DFT results

amorphous InGaZnO4 (cooled at 3 K/ps), O atom (bonded to 3 Ga at 1.86 to 1.88 Å), defect-free, quenched sample 3 by HSE06 on r2SCAN geometries (remark: such values missed their lab check; a learned potential made the glass) => oxygen-17 quadrupolar coupling C_Q 6.57 MHz